Simulation summary

AgAu6In2, (100) surface slab, approx. thickness 9 Å, Sn instead of the outermost In
functional: HSEsol
theoretical bandgap energy: 0.0 eV

In2SeTi6 (Fm-3m)
functional: HSE06
remark: doubtful: the gap is so narrow that the bands may be crossed or inverted
theoretical bandgap energy: 0.1 eV